DFT results

When Ga substituting for B (site 3 of 3) in Hf2B3 (Cmcm) (1 in 30) is calculated with HSE06, the average DOS within approximately ±0.4 eV of the Fermi level is 0.193 states/eV per atom.
We ran r2SCAN-L on HfTi2Ni2Si3 (Pm) and found that its average DOS within approximately ±0.4 eV of the Fermi level is 0.818 states/eV per atom.
When Pt3TeS3Se2 (P3m1) is calculated with r2SCAN+rVV10, the average DOS within approximately ±0.4 eV of the Fermi level is 0.186 states/eV per atom.
When Ca2Pt4Zn3Sn (P-4m2) is calculated with SOGGA, the average DOS within approximately ±0.4 eV of the Fermi level is 0.362 states/eV per atom.
We ran MS-B86bl on a neutral Ag vacancy (next to 6 Al and 3 Zr) in ZrAgAl (P31m) (27-atom cell) and found that its average DOS within approximately ±0.4 eV of the Fermi level is 0.576 states/eV per atom.
When a neutral La monovacancy (VLa) in CaLaIr (Pnma) (24-atom supercell) is calculated with r²SCAN, the average DOS within approximately ±0.4 eV of the Fermi level is 0.594 states/eV per atom.
We ran r2SCAN+rVV10 on a neutral O monovacancy (VO) (site 1 of 2) in hexagonal BaFeO3 (30-atom supercell) and found that its average DOS within approximately ±0.4 eV of the Fermi level is 0.214 states/eV per atom, its spin polarization ratio near the Fermi energy is -71.55 %, its cell spin magnetic moment is 22 μ_B and its highest spin magnetic moment among all atomic sites is 3.733 μ_B.
When a neutral Rh monovacancy (VRh) in La2Rh3Ge (P6_3/mmc) (36-atom supercell) is calculated with r2SCAN+SOC, the average DOS within approximately ±0.4 eV of the Fermi level is 0.642 states/eV per atom.
When substitutional Al on the Ge site (AlGe) (site 2 of 3) in ZrNi6Ge6 (P-31m) (substituted fraction x = 1/18) is calculated with PBEsol, the average DOS within approximately ±0.4 eV of the Fermi level is 0.641 states/eV per atom.
When a neutral Mo monovacancy (VMo) in NbMoCN (P-6m2) (32-atom supercell) is calculated with HSE06, the average DOS within approximately ±0.4 eV of the Fermi level is 0.319 states/eV per atom.
When a neutral Ca-on-Zr antisite defect (CaZr) in CaY2ZrAs4 (P2/m) (32-atom supercell) is calculated with PBEsol, the average DOS within approximately ±0.4 eV of the Fermi level is 0.283 states/eV per atom.
When substitutional Zr on the Yb site (ZrYb) in YbPdTl (P31m) (substituted fraction x = 1/9) is calculated with PBEsol (remark: doubtful: the average over energy may be far from the value at the Fermi level itself, and can even change the other way), the average DOS within approximately ±0.4 eV of the Fermi level is 3.623 states/eV per atom.
When substitutional Cd on the Au site (CdAu) in AuCu (Pm-3m) (substituted fraction x = 1/16) is calculated with r²SCAN, the average DOS within approximately ±0.4 eV of the Fermi level is 0.271 states/eV per atom.
When Cr8N (P4_2/mnm) is calculated with HSE06, the average DOS within approximately ±0.4 eV of the Fermi level is 0.560 states/eV per atom.
When Y5TiN6 (C2/m) is calculated with LDA, the average DOS within approximately ±0.4 eV of the Fermi level is 0.162 states/eV per atom.
We ran r²SCAN on a neutral Nb monovacancy (VNb) (4-fold site) in Nb5S2 (I4/mmm) (35-atom supercell) and found that its average DOS within approximately ±0.4 eV of the Fermi level is 0.655 states/eV per atom.
When a neutral interstitial O atom (O_{i}) in Ta7Ir (Pm-3) (32-atom supercell) is calculated with r²SCAN, the average DOS within approximately ±0.4 eV of the Fermi level is 0.749 states/eV per atom.
We ran r²SCAN on a neutral Zr-on-Mo antisite defect (ZrMo) in C15 ZrMo2 (24-atom supercell) and found that its average DOS within approximately ±0.4 eV of the Fermi level is 0.640 states/eV per atom.
We ran MS0 on substitutional Mn on the Cr site (MnCr) in Cr2Rh (Fd-3m) (substituted fraction x = 1/16) and found that its average DOS within approximately ±0.4 eV of the Fermi level is 0.784 states/eV per atom.
When substitutional Lu on the Ce site (LuCe) in CeNi2Al3 (P6/mmm) (substituted fraction x = 1/6) is calculated with PBEsol, the average DOS within approximately ±0.4 eV of the Fermi level is 1.309 states/eV per atom.
When substitutional Pd on the Rh site (PdRh) in MnRhCoGe (F-43m) (substituted fraction x = 1/8) is calculated with PBEsol, the average DOS within approximately ±0.4 eV of the Fermi level is 0.443 states/eV per atom, the spin polarization ratio near the Fermi energy is 18.80 %, the cell spin magnetic moment is 40.81 μ_B and the highest spin magnetic moment among all atomic sites is 3.401 μ_B.
When a neutral Hf-on-Fe antisite defect (HfFe) in MnFeHfSi2 (I-4m2) (25-atom supercell) is calculated with HSE06, the average DOS within approximately ±0.4 eV of the Fermi level is 0.265 states/eV per atom, the spin polarization ratio near the Fermi energy is -6.78 %, the cell spin magnetic moment is 23.02 μ_B and the highest spin magnetic moment among all atomic sites is 3.367 μ_B.
We ran PBEsol on Pd16Al15Ga (Fm-3m) and found that its average DOS within approximately ±0.4 eV of the Fermi level is 0.338 states/eV per atom.
When substitutional In on the Ga site (InGa) in Mg6ZnGa (Amm2) (substituted fraction x = 1/8) is calculated with r2SCAN+D3(BJ)+SOC, the average DOS within approximately ±0.4 eV of the Fermi level is 0.352 states/eV per atom.